Simulation summary

formula  space group  method  ΔHf [eV per atom]
Al4TeSe2S  P3m1, No. 156  SevenNet-l3i5+D3(BJ) (machine-learned potential)  -0.59